Computed values

* Si0.75Ge0.25 (001) 2x1, clean, fully strained to Si, in-plane strain −1.0%, reaction SiH3CH3(g) → SiH2CH3* + H* (dissociative adsorption) at the two atoms of one dimer (bare Si and bare Si), A = 2.36 nm² per surface cell: RPBE//r2SCAN+rVV10 (remark: not checked against measurements; one random arrangement of the alloy) adsorption energy before reaction (negative if bound) 0.07 eV, reaction energy ΔE, separated reactants → product -1.57 eV
* the gas-phase dissociative electron attachment e⁻ + BCl(NH2) → B(NH2) + Cl⁻: PBE0-D3(BJ)//ωB97X-D3(BJ) (remark: not checked against measurements) thermochemical threshold at 0 K 0.50 eV
* vacuum-separated HfO2 (110) slab containing 2 cation planes and constructed from the tetragonal structure (space group P42/nmc), indices in the a, b, c = 3.6, 3.6, 5.2 Å setting, adsorbate-free, no symmetry breaking allowed: one-shot HSE06 on r2SCAN+rVV10 orbitals and geometries (remark: not checked against measurements; keeps its phase only while its symmetry is held; the k-mesh can miss a band edge) mean electron affinity χ of the two faces, referenced to the bulk conduction band minimum 2.04 eV
* a free-standing (011) film of 8 cation layers cut from polar orthorhombic (Pca21) Hf0.5Zr0.5O2, polar axis c, Hf and Zr in alternate planes, with 3 HF taken up on each face per 37 Å² cell: r2SCAN+rVV10 (remark: not checked against measurements) E(parent bulk) − E(monoclinic P21/c bulk) 38.7 meV per cation
* the reaction HCOOH* + Cl* → HCOO* + HCl* on Mo(110) precovered with 5.3 Cl per nm², 1.12 nm² cell: harmonic transition-state theory on rev-vdW-DF2 (remark: this method missed its lab check on clean surfaces' barriers; the layer rearranges into a higher form than its reference, and a lower one may exist; only an estimate, as no saddle converged) log10 of the forward rate constant in s⁻¹ at 200 °C, per site at unit coverages 4.5, log10 of the forward rate constant in s⁻¹ at 300 °C, per site at unit coverages 6.0, log10 of the forward rate constant in s⁻¹ at 400 °C, per site at unit coverages 7.0
* a-SiO2 slab with 4.1 surface OH per nm², reaction O-H* + AlMe2(OiPr) → O-AlMe2* + iPrOH (AlMe2(OiPr) = isopropoxodimethylaluminium), 1.45 nm² supercell, gas pressure 10 Pa: transition-state theory on r2SCAN+rVV10 (remark: this method missed its lab check on sticking probabilities; an upper limit; no saddle was found; one patch of a glass that a learned potential made; the slab has a lower form) log10 of the reaction probability per impingement at T = 250 °C 0.0
* anatase (TiO2), F in an interstitial position (F_i): hybrid DFT (HSE06) (remark: the guest may have taken a host atom's site) d_min(F–Ti), q = +3 2.06 Å, d_min(F–Ti), q = +2 2.06 Å, d_min(F–Ti), q = +1 2.06 Å
* the reaction CN* → C* + N* on Al-terminated RuAl(100): rev-vdW-DF2 (remark: this method missed its lab check) reaction barrier measured from the adsorbed reactant 1.99 eV